Simulation summary

Ti2GeSSe5 (space group P3m1); DFT-LDA; DOS within ~0.2 eV of EF: 0.267 states/eV per atom
Nb3W2 (space group R-3m); r2SCAN meta-GGA; DOS within ~0.2 eV of EF: 0.781 states/eV per atom
HfNbTi2N2 (space group Pm), with the lattice vectors of HfZrTi2N2; optB88-vdW; DOS within ~0.2 eV of EF: 0.505 states/eV per atom
Sc2GaSi2 (space group P4/mbm); LDA (VWN); DOS within ~0.2 eV of EF: 0.359 states/eV per atom
In3Al2N2As3 (space group R3m); r²SCAN+SOC; DOS within ~0.2 eV of EF: 0.116 states/eV per atom
Mo3Pt2Cu3 (space group P-4m2); r2SCAN meta-GGA; DOS within ~0.2 eV of EF: 0.590 states/eV per atom
Zr2Ti2PbAs (space group I4mm), with the lattice vectors of Zr2Ti2PbSb; r2SCAN meta-GGA; DOS within ~0.2 eV of EF: 0.806 states/eV per atom
CaSn2Sb (space group P4/mmm), (001)-plane biaxial strain: -1.5%; DFT-LDA; DOS within ~0.2 eV of EF: 0.473 states/eV per atom; mean in-plane stress (negative in compression): -1.435 GPa
Hg3Ag (space group Cmmm); DFT-LDA; DOS within ~0.2 eV of EF: 0.269 states/eV per atom; mean magnitude of the group velocity on the Fermi surface: 11.45 10⁵ m/s
Rh5Zn (space group P4/mmm), (001)-plane biaxial strain: +0.8%; r2SCAN meta-GGA; DOS within ~0.2 eV of EF: 1.235 states/eV per atom; ΔE vs. the undeformed cell: 1.898 meV per atom; mean in-plane stress (negative in compression): 2.537 GPa
WMoRu4Ag2 (space group Amm2); LAK; DOS within ~0.2 eV of EF: 0.916 states/eV per atom
BaVO2H (space group P4/mmm); SOGGA; DOS within ~0.2 eV of EF: 0.390 states/eV per atom; DOS spin polarization near EF: 52.71 %; largest on-site spin moment: 1.635 μ_B
CdRh2Al (space group Fm-3m), on the lattice of CdRh2In; mBEEF; DOS within ~0.2 eV of EF: 0.351 states/eV per atom; mean magnitude of the group velocity on the Fermi surface: 6.618 10⁵ m/s
Au2Sn (space group I4/mmm); GGA-PBEsol; DOS within ~0.2 eV of EF: 0.285 states/eV per atom; Drude plasma energy ħω_p averaged over directions: 7.289 eV; unscreened plasma energy in the basal plane: 7.845 eV; free-carrier plasma energy in the c direction: 6.025 eV; direction-averaged ρλ: 11.76 10⁻¹⁶ Ω m²; in-plane ρλ product: 10.23 10⁻¹⁶ Ω m²
LuPdSn (space group P-62m); HSE06 hybrid DFT; DOS within ~0.2 eV of EF: 0.278 states/eV per atom
Li8Al (space group I4/mmm); r2SCAN meta-GGA (remark: doubtful); DOS within ~0.2 eV of EF: 0.376 states/eV per atom
NbCoIrSi2 (space group I-4m2); WC; DOS within ~0.2 eV of EF: 0.453 states/eV per atom
IrPt (space group I4_1/amd); HSE06 hybrid DFT; DOS within ~0.2 eV of EF: 0.809 states/eV per atom; mean magnitude of the group velocity on the Fermi surface: 5.696 10⁵ m/s
Ba2Pt3 (space group R-3m); DFT-LDA; DOS within ~0.2 eV of EF: 0.321 states/eV per atom
W2GaC (space group R3m); optB86b-vdW; DOS within ~0.2 eV of EF: 0.642 states/eV per atom; mean magnitude of the group velocity on the Fermi surface: 4.139 10⁵ m/s
Sc2SnO (space group R-3m); GGA-PBEsol; DOS within ~0.2 eV of EF: 0.474 states/eV per atom; mean magnitude of the group velocity on the Fermi surface: 4.992 10⁵ m/s; GH: 57.93 GPa; VRH Young's modulus: 148.3 GPa; elastic constant C11: 193.7 GPa; elastic constant C12: 66.47 GPa
MgAgSe2O6 (space group C2/m), +2.4% uniaxial strain along [100], other dimensions held; r2SCAN meta-GGA; DOS within ~0.2 eV of EF: 0.241 states/eV per atom; ΔE vs. the undeformed cell: 1.079 meV per atom; uniaxial tensile stress (negative in compression): 0.980 GPa
IrSn2 (space group I4/mcm); optB86b-vdW; DOS within ~0.2 eV of EF: 0.364 states/eV per atom; total energy with respect to the Fm-3m structure: 40.44 meV per atom
PtPd3 (space group P-6m2); DFT-LDA; DOS within ~0.2 eV of EF: 2.209 states/eV per atom; mean magnitude of the group velocity on the Fermi surface: 2.517 10⁵ m/s